Calculated properties

CMo2N2Zr (No. 107) was studied in DFT-LDA (remark: doubtful: it includes the strain energy of another functional's geometry), where its formation energy equals -0.8 eV/atom.